Simulation summary

* Li4TiGeO6 (space group Cm): r²SCAN crystallographic density Dx 3.13 g/cm^3, energy relative to competing phases 40 meV atom⁻¹, cohesive energy 5.12 eV atom⁻¹